{"compound": "hexagonal Co₃PdNi₂", "space_group": "P6̄m2, no. 187", "system": "neutral cobalt-on-palladium antisite, 54-atom cell, chemical potentials of the pure elements", "method": "BEEF-vdW", "remark": "doubtful: it includes the strain energy of another functional's geometry", "formation enthalpy [eV]": -0.75}
{"compound": "orthorhombic Nb₄AgAu₃In₄", "space_group": "Imm2, no. 44", "method": "DFT-HSE06", "electronic density of states near the Fermi level (within about 0.4 eV) [states/eV per atom]": 0.585, "mixing energy relative to NbAuIn and NbAgIn in the P63/mmc structure [meV/atom]": -1.790}
{"compound": "monoclinic NbTe₄", "space_group": "C2/c, no. 15", "system": "indium incorporated on the niobium sublattice, substituted fraction x = 1/6", "method": "WC", "remark": "doubtful: it includes the strain energy of another functional's geometry", "substitution energy E_sub [eV]": 2.28}
{"compound": "triclinic AgAu₇Sn₈Sb₈", "space_group": "P1, no. 1", "method": "optPBE-vdW", "remark": "doubtful: it includes the strain energy of another functional's geometry", "formation energy per atom [eV atom⁻¹]": -0.05}
{"compound": "orthorhombic LaS₂", "space_group": "Pnma, no. 62", "system": "chlorine incorporated on the sulfur sublattice (site 2 of 3), substituted fraction x = 1/32", "method": "DFT-HSE06", "calculated largest energy gap near the Fermi level [eV]": 0.910, "calculated gap between the highest occupied and lowest unoccupied levels [eV]": 0.000}
{"compound": "kesterite-type Cu₂ZnSnS₄", "system": "bismuth incorporated on the sulfur sublattice, substituted fraction x = 1/16", "method": "DFT-r2SCAN", "length of lattice vector a [angstrom]": 5.445, "c-axis length [angstrom]": 11.00, "average bond length at the dopant site (4 nearest neighbors) [angstrom]": 2.658, "volumetric strain based on volume per atom [%]": 2.831}
{"compound": "Co4N", "space_group": "Pm-3m", "system": "Si substituting for Co (12-fold site), 1 in 28", "method": "DFT-PBEsol", "electronic density of states near the Fermi level (within about 0.4 eV) [states/eV per atom]": 1.174, "spin polarization near the Fermi level [%]": -65.09, "net μ_spin per cell [μB]": 38.28, "highest spin moment of any atom [μB]": 1.911}
{"compound": "(0001) hexagonal Ni₃In surface", "space_group": "P6₃/mmc, no. 194", "system": "8.3 Å thick", "method": "DFT-PBEsol", "electronic density of states near the Fermi level (within about 0.2 eV) [states/eV per atom]": 1.194, "spin polarization near the Fermi level [%]": -60.64, "highest spin moment of any atom [μB]": 0.329}
{"compound": "Mg3YZn3", "space_group": "P63/m", "system": "neutral Mg-on-Y antisite, 28-atom cell", "method": "WC", "electronic density of states near the Fermi level (within about 0.4 eV) [states/eV per atom]": 0.425}
{"compound": "orthorhombic BaSrSi", "space_group": "Pnma, no. 62", "system": "neutral strontium-on-barium antisite, 24-atom cell, chemical potentials of the pure elements", "method": "DFT-r2SCAN", "formation enthalpy [eV]": 0.08}
{"compound": "tetragonal Mg₃ScPt₁₂", "space_group": "P4/mmm, no. 123", "system": "neutral magnesium-on-platinum antisite (site 5 of 5), 32-site supercell", "method": "DFT-PBEsol", "electronic density of states near the Fermi level (within about 0.4 eV) [states/eV per atom]": 0.670}
{"compound": "Ta2Mo2C3", "space_group": "C2/m", "system": "(001) surface, 10.4 Å film", "method": "DFT-HSE06", "remark": "doubtful: it includes the strain energy of another functional's geometry", "surface energy per unit area [J/m2]": 2.42}
{"compound": "(101̄0) rhombohedral Sn₃BiTe₄ surface", "space_group": "R3̄m, no. 166", "system": "4.0 Å thick", "method": "DFT-PBEsol", "remark": "doubtful: the cells may differ in a second way, such as a distortion that only some of them made, so their differences needn't come from the stated change", "surface energy per unit area [J/m2]": 0.35}
{"compound": "(112̄0) trigonal HgSbP surface", "space_group": "P3m1, no. 156", "system": "7.7 Å thick", "method": "DFT-HSE06", "electron affinity χ [eV]": 3.91}
{"compound": "(010) monoclinic La₂NiAgZn surface", "space_group": "P2₁/m, no. 11", "system": "9.0 Å thick", "method": "DFT-PBEsol", "electronic density of states near the Fermi level (within about 0.2 eV) [states/eV per atom]": 0.794}
{"compound": "tetragonal CaLa₂Cu₃", "space_group": "P4/mmm, no. 123", "system": "hafnium incorporated on the lanthanum sublattice, substituted fraction x = 1/8", "method": "LAK", "electronic density of states near the Fermi level (within about 0.4 eV) [states/eV per atom]": 0.725}
{"compound": "tetragonal TiIr₂Ga", "space_group": "I4/mmm, no. 139", "method": "DFT-HSE06", "electronic density of states near the Fermi level (within about 0.4 eV) [states/eV per atom]": 0.184}
{"compound": "Ga3P2As", "space_group": "Pmn21", "system": "neutral Ga vacancy (next to 1 As and 3 P), 24-atom cell", "method": "DFT-HSE06", "calculated largest energy gap near the Fermi level [eV]": 1.362, "calculated gap between the highest occupied and lowest unoccupied levels [eV]": 0.000}
{"compound": "In4GeS3", "space_group": "Pmmn", "method": "optPBE-vdW", "remark": "doubtful: it includes the strain energy of another functional's geometry", "formation energy per atom [eV atom⁻¹]": -0.37}
{"compound": "cubic Mg₄Rh₇As₆", "space_group": "Im3̄m, no. 229", "system": "manganese incorporated on the magnesium sublattice, substituted fraction x = 1/8", "method": "optB88-vdW", "electronic density of states near the Fermi level (within about 0.4 eV) [states/eV per atom]": 0.377, "spin polarization near the Fermi level [%]": -2.46, "net μ_spin per cell [μB]": 4.322, "highest spin moment of any atom [μB]": 4.171}
{"compound": "(112̄0) rhombohedral Mg₂Pb₂SnS₅ surface", "space_group": "R3m, no. 160", "system": "5.9 Å thick", "method": "DFT-r2SCAN", "surface energy per unit area [J/m2]": 0.55}
{"compound": "Zr10NiSnSb4", "space_group": "C2", "system": "neutral Zr vacancy (15-fold site), 32-atom cell", "method": "DFT-r2SCAN", "electronic density of states near the Fermi level (within about 0.4 eV) [states/eV per atom]": 0.839}
{"compound": "FePtCu2", "space_group": "P4mm", "method": "MACE-MPA-0 (machine-learned potential)", "lowest zone-center optical phonon frequency (negative if imaginary) [1/cm]": 94.52}
{"compound": "cubic Pt₇Al", "space_group": "Fm3̄m, no. 225", "system": "gallium incorporated on the aluminum sublattice, substituted fraction x = 1/4", "method": "r2SCAN+SOC", "electronic density of states near the Fermi level (within about 0.4 eV) [states/eV per atom]": 0.907}